Calculated properties

formula & space group & method & net magnetic moment μ [Bohr magnetons per atom] \\
\hline
rhombohedral GaCo$_{4}$LiO$_{8}$ & R-3m & r²SCAN+U & 0.00 \\
rhombohedral KCsAs & R-3m & r²SCAN+rVV10 & 0.00 \\